elementary step CH₃C(CH₃)C(CH₃)CH₃* + * → CH₃C(CH₂)C(CH₃)CH₃* + H* on Ru(0001) / optB88-vdW//rev-vdW-DF2 (remark: not checked against measurements) / reaction energy (each species adsorbed separately): -0.53 eV